At the r2SCAN level, ordered CaHf0.5Ti0.5N2 in P2/m, No. 10 shows an electron effective mass for density of states calculations of 0.62 mₑ, an effective conduction band density of states (300 K) of 1.2e+19 cm^-3, an energy distance from the lowest conduction band to the next of 0.00 eV, an effective mass (holes) of 0.45 mₑ, a hole DOS effective mass of 0.64 mₑ and an effective DOS Nv (T = 300 K) of 1.3e+19 cm^-3.
According to r²SCAN+rVV10, VOF3 (vanadium oxytrifluoride) in Pca21, No. 29 has an electron effective mass for density of states calculations of 18 mₑ, an effective conduction band density of states (300 K) of 1.9e+21 cm^-3, an energy distance from the lowest conduction band to the next of 0.00 eV, an effective mass (holes) of 6.1 mₑ, a hole DOS effective mass of 7.1 mₑ and an effective DOS Nv (T = 300 K) of 4.8e+20 cm^-3.
According to r²SCAN+U+rVV10, CsRbCo2Br8 in P-1 has an electron effective mass for density of states calculations of 17 mₑ, an effective conduction band density of states (300 K) of 1.8e+21 cm^-3, an energy distance to the next-lowest conduction band with the same spin orientation of 0.00 eV, an effective mass (holes) of 6.3 mₑ, a hole DOS effective mass of 6.9 mₑ and an effective DOS Nv (T = 300 K) of 4.5e+20 cm^-3.
At the r²SCAN+rVV10 level, Ba3Sn2P4 in C2/c, No. 15 shows an electron effective mass for density of states calculations of 0.47 mₑ, an effective conduction band density of states (300 K) of 8e+18 cm^-3, an energy distance from the lowest conduction band to the next of 1.27 eV, an effective mass (holes) of 0.34 mₑ, a hole DOS effective mass of 0.61 mₑ and an effective DOS Nv (T = 300 K) of 1.2e+19 cm^-3.
At the r²SCAN+U level, CoGe(BO3)2 in R-3, No. 148 shows an electron effective mass for density of states calculations of 19 mₑ, an effective conduction band density of states (300 K) of 2e+21 cm^-3, an energy distance to the next-lowest conduction band with the same spin orientation of 0.78 eV, a separation between the spin-up and spin-down conduction band minima of 0.74 eV, an effective mass (holes) of 10 mₑ and a hole DOS effective mass of 20 mₑ.
According to r2SCAN, Cs4B2O5 in Cm has an electron effective mass for density of states calculations of 0.55 mₑ, an effective conduction band density of states (300 K) of 1e+19 cm^-3, an energy distance from the lowest conduction band to the next of 1.31 eV, an effective mass (holes) of 16 mₑ, a hole DOS effective mass of 16 mₑ and an effective DOS Nv (T = 300 K) of 1.7e+21 cm^-3.
According to r2SCAN, Al4GeS7 in Pmn21, No. 31 has an electron effective mass for density of states calculations of 1.4 mₑ, an effective conduction band density of states (300 K) of 4e+19 cm^-3, an energy distance from the lowest conduction band to the next of 0.00 eV, an effective mass (holes) of 3.7 mₑ, a hole DOS effective mass of 8.5 mₑ and an effective DOS Nv (T = 300 K) of 6.3e+20 cm^-3.
According to r²SCAN+rVV10, Pr5C2Br9 in P21/c has an electron effective mass for density of states calculations of 4.4 mₑ, an effective conduction band density of states (300 K) of 2.3e+20 cm^-3, an energy distance from the lowest conduction band to the next of 0.00 eV, an effective mass (holes) of 8.7 mₑ, a hole DOS effective mass of 7.4 mₑ and an effective DOS Nv (T = 300 K) of 5.1e+20 cm^-3.